Simulation summary

We ran PBEsol on r2SCAN geometries on one impact of a neutral 8 eV He atom on bare W(100) (incident along the normal, on a line that passes 0.46 Å from W at the top and 1.80 Å from W 1.5 Å below the top, slab at 0 K, at the moment of the greatest force on the projectile) (remark: not checked against measurements; one trajectory, not a mean) and found that its potential energy V (zero for the slab at rest with the projectile far away) is 6.84 eV.

When a Zn atom (bonded to 4 O; 3.73 Å from the defect) at interstitial H (charge +1; as a hydroxyl; nearest metals Zn at 2.4 Å, Zn at 2.4 Å, In at 2.5 Å, Zn at 2.8 Å and In at 2.9 Å) in In-Ga-Zn oxide (amorphous, 5:1:6 metal atomic ratio) is calculated with HSE06 on r2SCAN geometries (remark: such values missed their lab check; a learned potential made the glass), the ⁶⁷Zn C_Q is -13.3 MHz.

When inward diffusion of H at the Rh(100) surface (1.7 H atoms/nm², from its most stable site on the surface to that up to 2.15 Å deep) is calculated with BEEF-vdW on rescaled rev-vdW-DF2 geometries, the overall activation energy (no ZPE) is 1.06 eV.

When the gas-phase reaction SiCl4 + NH3 → SiCl3(NH2) + HCl is calculated with ωB97M(2)//PBE0-D3(BJ), the 298 K reaction enthalpy is 14.0 kJ mol⁻¹.

We ran r²SCAN on H interstitial in an electrode/dielectric/electrode stack of amorphous Ta2O5 between TiN(001) (5.7 Å from the electrode's outer plane at interface 1, in the amorphous Ta2O5, 8.6×10¹³ per cm²) (remark: one site in one model) and found that its change in the electrode's Bader electron count caused by the defect is -0.25, its QTAIM atomic charge of H is -0.40 e and its length of the shortest bond formed by the H atom, with Ta is 1.92 angstrom.

We ran ωB97M(2)//PBE0-D3(BJ) on the gas-phase reaction [BMe2(OtBu)]2 → 2 BMe2(OtBu) (remark: not checked against measurements) and found that its Δ_dissH(298 K) is 21.4 kJ mol⁻¹.

When gaseous AlMe(OH2) (name: aqua(methyl)aluminium) is calculated with B2GP-PLYP-D3(BJ)//ωB97X-D3(BJ) (remark: not checked against measurements; more diffuse functions might bind the anion more; the ion is at best metastable), the vertical electron detachment energy of the weakly bound anionic fragment complex is 0.27 eV.

When the HI* + O* → OH* + I* step on the Al-terminated (110) facet of Al3Ta is calculated with harmonic transition-state theory on r2SCAN+rVV10//rev-vdW-DF2 (remark: the same calculation in rev-vdW-DF2 missed its lab check on barriers; the path may rise further; only an estimate, as no saddle converged), the log10 of the forward rate constant in s⁻¹ at 200 °C, per site at unit coverages is 13.0, the log10 of the forward rate constant in s⁻¹ at 300 °C, per site at unit coverages is 13.1, the log10 of the forward rate constant in s⁻¹ at 400 °C, per site at unit coverages is 13.1 and the base-10 logarithm of the per-site reverse rate constant in s⁻¹ at 300 °C and unit coverages is 1.8.

We ran HSE06 + transition-state theory with r2SCAN prefactors on V_O in a-In-Ga-Zn-O (In:Ga:Zn = 1:2:1) (N = 171 atoms, sample 3) (remark: a learned potential made the glass; not checked against measurements; the highest saddle's energy is only estimated; corrected for the glass's own relaxation) and found that its effective activation energy of defect diffusion, charge state +2, 100 to 400 °C is 1.54 eV and its log10 of the pre-exponential factor of the diffusion coefficient in cm²/s, q = +2, from 100 to 400 °C is -1.9.

When the reaction SiH2* → Si* + H2(g) (elimination from an adsorbed fragment; the group's H leaves with one of its own H atoms) bridging neighbouring atoms of two dimers in one row (Si and Si) on otherwise H-passivated Si(001)-2×1 surface (surface cell area 2.36 nm²) is calculated with r2SCAN+rVV10 (remark: not checked against measurements), the reaction energy including product desorption is 1.30 eV, the ΔEr to the adsorbed product state, prior to desorption is 1.29 eV and the E_des (product) is 0.02 eV.

When an O atom (bonded to 2 In and 1 Ga; 3.75 Å from the defect) at an O vacancy holding one H (charge -1; as H on metal; the missing O was bonded to 3 In; nearest metals In at 1.7 Å, In at 1.9 Å, In at 2.4 Å, Ga at 3.4 Å and In at 3.4 Å) in amorphous In-Ga mixed oxide with a molar In-to-Ga ratio of 1:1 is calculated with r²SCAN (remark: such values missed their lab check; a learned potential made the glass; metals trap two of the electrons, and in HSE06 such forms are almost never as stable as charge +1), the nuclear quadrupole coupling constant C_Q of ¹⁷O is 3.42 MHz and the quadrupole asymmetry parameter η is 0.81.

We ran B2GP-PLYP-D3(BJ)//ωB97X-D3(BJ) on gaseous Zn(NHMe)2 (name: bis(methylamido)zinc) (remark: not checked against measurements; the ion is at best metastable) and found that its adiabatic EA is -0.25 eV and its anion vertical electron detachment energy (VEDE) is 0.80 eV.